Computed values

Mg4 O8 Sn1 Zr1 (P2/m) (+3% equibiaxial strain in (001)) was studied in r2SCAN meta-GGA, where its mean electron mass equals 0.42 m_e.

Within GGA-PBEsol, Sn2ZrTiO6 (P4/mmm) is found to have a mean electron mass of 0.24 m_e.

Within GGA-PBE, gallium(III) arsenide (-1.6% equibiaxial strain in (001)) (remark: doubtful: the gap is so narrow that the bands may be inverted) is found to have a mean electron mass of 0.02 m_e. Measurements on unstrained GaAs (F-43m) find an electron mass of 0.067 m_e (bulk).

Hf2ZrS5Se (P3m1) was studied in PBE+D3(BJ), where its mean electron mass equals 0.62 m_e.

demicheleite-(Cl) (BiSCl) (Pnma) (+0.5% biaxial strain in the (001) plane) was studied in r2SCAN meta-GGA, where its mean electron mass equals 0.70 m_e.

Hf1 O8 Si1 Sn2 (Pm) was studied in r2SCAN meta-GGA, where its mean electron mass equals 0.35 m_e.

Within GLLB-SC, Al1 Ga1 O3 (Cm) is found to have a mean electron mass of 0.37 m_e.

NaAsSeTe (P3m1) was studied in GGA-PBEsol (remark: doubtful), where its mean electron mass equals 0.27 m_e.